LaAuSb2 (P4/nmm), on the lattice of LaCoSb2 by AM05 → density of electronic states g(E) within roughly 0.2 eV on either side of the Fermi level 0.347 states/eV per atom
TiSeTe (P-3m1) by BEEF-vdW → density of electronic states g(E) within roughly 0.2 eV on either side of the Fermi level 0.467 states/eV per atom
Sn2SiGe3 (Cm) by r2SCAN-L → density of electronic states g(E) within roughly 0.2 eV on either side of the Fermi level 0.011 states/eV per atom
YWO4 (Cmmm) by DFT (LDA) → density of electronic states g(E) within roughly 0.2 eV on either side of the Fermi level 0.444 states/eV per atom
Ag2NiSn (P4/mmm, #123), at the lattice parameters of Cu2NiSn by DFT (r2SCAN) → density of electronic states g(E) within roughly 0.2 eV on either side of the Fermi level 0.359 states/eV per atom, average Fermi velocity 8.550 10⁵ m/s, largest atomic spin magnetic moment 0.000 Bohr magnetons, directionally averaged bare plasma frequency 7.594 eV, ħω_p,ab 7.939 eV, c-axis Drude plasma frequency 6.851 eV
TaRe (Pm-3m, #221), at the lattice parameters of TaMn by MS2 → density of electronic states g(E) within roughly 0.2 eV on either side of the Fermi level 0.227 states/eV per atom, average Fermi velocity 9.685 10⁵ m/s
Y2ZnAl (P4/mmm, #123) by WC → density of electronic states g(E) within roughly 0.2 eV on either side of the Fermi level 0.610 states/eV per atom, average Fermi velocity 3.527 10⁵ m/s
ScPdPtSn (F-43m, #216) by MS-PBEl → density of electronic states g(E) within roughly 0.2 eV on either side of the Fermi level 0.441 states/eV per atom, average Fermi velocity 6.011 10⁵ m/s
TaWMoC3 (R3, #146) by r2SCAN+SOC → density of electronic states g(E) within roughly 0.2 eV on either side of the Fermi level 0.449 states/eV per atom
ScHfTi2N4 (P2/m, #10) by DFT (r2SCAN) → density of electronic states g(E) within roughly 0.2 eV on either side of the Fermi level 0.359 states/eV per atom
NbWMo4 (Cmmm, #65) by optB88-vdW → density of electronic states g(E) within roughly 0.2 eV on either side of the Fermi level 0.540 states/eV per atom
Mn2CoAl3 (P4/mmm, #123) by DFT (r2SCAN) → density of electronic states g(E) within roughly 0.2 eV on either side of the Fermi level 0.383 states/eV per atom, spin polarization near the Fermi level -29.17 %, largest atomic spin magnetic moment 2.908 Bohr magnetons
MoNi3 (P63/mmc, #194) by optB86b-vdW → density of electronic states g(E) within roughly 0.2 eV on either side of the Fermi level 1.059 states/eV per atom
Pt5GaP (P4/mmm), -4.5% uniaxial strain along [110] by HSEsol → density of electronic states g(E) within roughly 0.2 eV on either side of the Fermi level 0.133 states/eV per atom, strain energy Es 41.43 meV/atom, uniaxial stress (tension positive) -21.71 GPa
YAuSi (P-62m) by DFT (PBEsol) → density of electronic states g(E) within roughly 0.2 eV on either side of the Fermi level 0.189 states/eV per atom, Voigt–Reuss–Hill shear modulus 58.42 GPa, polycrystalline Young's modulus (Hill) 149.9 GPa, C11 179.9 GPa, C12 75.98 GPa, C13 85.56 GPa
TiGaB (P-6m2, #187), (0001) in-plane biaxial strain of -0.5% by DFT (LDA) → density of electronic states g(E) within roughly 0.2 eV on either side of the Fermi level 0.157 states/eV per atom, average Fermi velocity 3.029 10⁵ m/s, strain energy Es 0.816 meV/atom, average in-plane normal stress (+ tensile, − compressive) -2.418 GPa